At the LDA level, a (0 0 1)-oriented surface of ordered PbSe$_{0.5}$Te$_{0.5}$ [I4$_1$/amd, #141] (film thickness 9.4 Å) (remark: doubtful: it includes the strain energy of another functional's geometry) shows a surface formation energy of 0.35 J/m2.
At the r2SCAN+rVV10 level, hexagonal zirconium monoxide shows a D(E) averaged from about 0.4 eV below to about 0.4 eV above E$_F$ of 0.051 states/eV per atom.
At the r2SCAN level, RuCu$_3$Ni$_5$ [Imm2, #44] shows an average distance d$_{avg}$ from Cu to the 12 nearest atoms of 2.520 Å.
At the HSE06 level, a (10-11)-oriented surface of Ta$_2$Mo$_5$ [R-3m, #166] (film thickness 7.6 Å) shows a workfunction of 3.98 eV.
At the PBEsol level, Na substituting for Ca in SrCaSi4 [P-3m1] (1 in 4) shows a D(E) averaged from about 0.4 eV below to about 0.4 eV above E$_F$ of 0.223 states/eV per atom.
According to r2SCAN, titanium incorporated on the manganese sublattice (TiMn) in Hf$_2$CrMn$_3$ [R-3m, #166] (1 in every 12 substituted) (remark: doubtful) has a D(E) averaged from about 0.4 eV below to about 0.4 eV above E$_F$ of 0.708 states/eV per atom, a spin polarization ratio near the Fermi energy of -3.18 %, a net spin magnetic moment per cell of 12.38 Bohr magnetons and a maximum local spin moment of 2.933 Bohr magnetons.
At the HSE12s level, Cs$_2$Li$_2$CdHgSe$_4$ [C222, #21] shows a theoretical bandgap energy of 2.25 eV.
At the PBEsol level, a neutral Hg vacancy in CdHgZn2Se4 [P-42m] (32-atom cell, from the pure elements) shows a formation energy E$_f$ of 2.22 eV.
According to r2SCAN, bismuth incorporated on the germanium sublattice (BiGe) (site 3 of 6) in SnSi$_3$CGe$_3$ [Pm, #6] (1 in every 12 substituted) has a ΔE$_{sub}$ of 1.52 eV.
At the HSE06 level, aluminum incorporated on the chromium sublattice (AlCr) in CrIr$_3$ [Pm-3m, #221] (1 in every 8 substituted) shows a D(E) averaged from about 0.4 eV below to about 0.4 eV above E$_F$ of 0.531 states/eV per atom, a spin polarization ratio near the Fermi energy of 34.73 %, a net spin magnetic moment per cell of 9.366 Bohr magnetons and a maximum local spin moment of 3.005 Bohr magnetons.
At the PBEsol level, La$_4$AgAu$_3$Si$_4$ [Imm2, #44] shows an atomic volume of 22.6 A^3/atom.
According to optB88-vdW, Ti$_5$NbCo$_4$ [P4/mmm, #123] has a D(E) averaged from about 0.2 eV below to about 0.2 eV above E$_F$ of 1.149 states/eV per atom, a spin polarization ratio near the Fermi energy of 2.40 % and a maximum local spin moment of 0.741 Bohr magnetons.
At the SevenNet-0 (machine-learned potential) level, S substituting for O (next to 2 Nb) in KNbO3 [P4mm] (1 in 24) shows a ΔE$_{sub}$ of 3.37 eV.
At the PET-OMat-S (machine-learned potential) level, Ni$_3$Cu$_4$ [R3m, #160] shows an elastic stiffness coefficient c$_{44}$ of 55.61 GPa and a Voigt-Reuss-Hill Poisson ratio ν$_{VRH}$ of 0.319.
At the r2SCAN level, rhenium incorporated on the molybdenum sublattice (ReMo) in MoPt$_2$Cu [P4/mmm, #123] (1 in every 8 substituted) shows a D(E) averaged from about 0.4 eV below to about 0.4 eV above E$_F$ of 0.554 states/eV per atom.
At the r2SCAN level, a (0 0 1)-oriented surface of MgScPt [Pnma, #62] (film thickness 4.1 Å) (remark: doubtful) shows a D(E) averaged from about 0.2 eV below to about 0.2 eV above E$_F$ of 0.533 states/eV per atom.
At the r2SCAN level, gadolinium incorporated on the strontium sublattice (GdSr) in strontium orthostannate [P4$_2$/ncm, #138] (1 in every 8 substituted) (remark: doubtful) shows a net spin magnetic moment per cell of 7.005 Bohr magnetons and a maximum local spin moment of 6.750 Bohr magnetons.
At the HSE06 level, a (1 0 0)-oriented surface of Sr$_2$GaNbO$_6$ [I4/m, #87] (film thickness 11.1 Å) shows a conduction band minimum below the vacuum level of 2.51 eV.
At the HSE06 level, a neutral Al monovacancy (VAl) (site 1 of 4) in Ag2 Al4 Mo1 Nb1 [Pmm2, #25] (32-atom supercell, referenced to the pure elements) (remark: doubtful: it includes the strain energy of another functional's geometry) shows a formation energy E$_f$ of 3.02 eV.
According to RPA@r2SCAN, Mg$_2$CdHf$_3$N$_6$ [P31m, #157] has an E$_f$ of -1.28 eV per atom.
At the r2SCAN level, a (1 0 0)-oriented surface of TiRhPtAu [I-4m2, #119] (film thickness 11.9 Å) shows an average nearest-neighbor distance ⟨d$_{NN}$⟩ of 2.690 Å, a vertical distance between the film's topmost and bottommost nuclei of 10.31 Å and a shortest interatomic distance of 2.618 Å.
At the SOGGA level, thallium incorporated on the lead sublattice (TlPb) (site 2 of 2) in Cs$_3$RbCd$_2$Pb$_2$ [Pm, #6] (1 in every 8 substituted) shows a theoretical gap between the highest occupied and lowest unoccupied levels of 0.043 eV.
At the HSE06 level, lead incorporated on the chromium sublattice (PbCr) (4-fold site) in Cr$_{23}$C$_6$ [Fm-3m, #225] (1 in every 23 substituted) shows a D(E) averaged from about 0.4 eV below to about 0.4 eV above E$_F$ of 0.565 states/eV per atom.
According to vdW-DF2, neutral antisite zinc on the cadmium sublattice (ZnCd) (6-fold site) in Cd$_3$ZnSn$_2$O$_8$ [Imm2, #44] (supercell of 28 atoms) has a theoretical maximum gap around the Fermi energy of 0.428 eV and a theoretical gap between the highest occupied and lowest unoccupied levels of 0.428 eV.
At the r2SCAN+D3(BJ)-ATM level, a neutral tellurium monovacancy (v$_{Te}$) in VPt$_2$Se$_4$Te$_2$ [C2/m, #12] (27-atom host supercell, chemical potentials taken from the elemental phases) (remark: doubtful: it includes the strain energy of another functional's geometry) shows a formation energy E$_f$ of 1.85 eV.
According to HSE03, a (11-20)-oriented surface of Ag1 Al2 Pt1 Ti2 [P-6m2, #187] (8.8 Å thick film) has a theoretical bandgap energy of 0.00 eV.
According to PBEsol, niobium incorporated on the hafnium sublattice (NbHf) in Hf$_2$Zr$_7$ [P-62m, #189] (1 in every 6 substituted) has a ΔE$_{sub}$ of 0.41 eV.
According to PBEsol, the (10-10) surface of Mg3Y3Zn2Al [P-62m] (13.1 Å film) has a D(E) averaged from about 0.2 eV below to about 0.2 eV above E$_F$ of 0.887 states/eV per atom.
According to r2SCAN, a neutral H interstitial in KMo6S8 [R-3] (30-atom cell, from the pure elements) has a formation energy E$_f$ of -0.03 eV.
According to PBEsol, a neutral Cl vacancy in Cs2HfF4Cl2 [C2/m] (36-atom cell, from the pure elements) has a formation energy E$_f$ of 4.36 eV.
According to PBEsol, TiRh$_6$Al$_5$ [Cmmm, #65] has an E$_f$ of -1.05 eV per atom.
According to r2SCAN, Sc$_4$Ga$_2$Ge$_3$O$_{15}$ [Cc, #9] has an atomic volume of 12.1 A^3/atom.